Simulation summary

We ran rev-vdW-DF2 on the reaction Al(Me-amd)I2* → Al(Me-amd)I* + I* on Al/Cu-terminated θ-CuAl2(101) (Me-amd: N,N'-dimethylacetamidinate) (remark: this method missed its lab check; the saddle has no imaginary mode on a rigid slab) and found that its activation barrier from the adsorbed reactant is 0.08 eV and its energy of the transition state relative to the gas-phase reactant is -1.66 eV.
We ran rev-vdW-DF2 on the band of the symmetric N-C stretch of CH3 bonded to N (one mode per cell) at the reacting site after the step SiMe3(NMe2) → SiMe3* + NMe2* on Mo(110), with half a layer of O in threefold hollows (2×1) (1.1 nm² cell) (remark: not checked against measurements; the product may have lower forms) and found that its infrared intensity (per cell, field normal to the surface) is 11 km/mol.
When Mg_{B} in h-BN (at the measured lattice, charge +1, spin 1, about C3v symmetry, nucleus: B with 3 N at 1.43 to 1.45 Å, 1.43 Å from the atom with the most spin, mean of 6 alike) is calculated with HSE06 (remark: in a test radical the isotropic part was over 25% off the all-electron value), the principal ¹¹B hyperfine value (smallest in size) is -1.20 MHz, the principal ¹¹B hyperfine value (middle in size) is -6.93 MHz, the principal ¹¹B hyperfine value (largest in size) is -8.75 MHz and the core-polarization part of the isotropic ¹¹B hyperfine coupling is 0.03 MHz.
We ran RPBE at r²SCAN's lattice on C_{Si}-P_{Si} in 4H-SiC (P6₃mc) (polytype 4H, defect charge -1, local symmetry C1) (remark: further local modes may be missing) and found that its bond length P-C (the shortest at the defect) is 1.714 Å and its mean distance from C to 3 C neighbours (for the defect's C) is 1.591 Å.